Simulation summary

Cd4ZnSe5 (space group R3m, #160) by hybrid DFT (HSE06) → magnetic moment 0.00 μB per atom
Ba3Ag11 (space group Immm, #71) by r2SCAN-L → magnetic moment 0.00 μB per atom